When the reaction O-H* + Ru(cymene)(chd) → O-Ru(chd)(cymene·H)* (Ru(cymene)(chd) = (1,3-cyclohexadiene)(p-cymene)ruthenium) on TiN(111), with a full layer of O in the places of the next N, and H on one O in three (0.93 nm² cell) is calculated with RPBE//r2SCAN+rVV10 (remark: not checked against measurements), the energy change of reaction from isolated reactants to adsorbed products is 2.18 eV.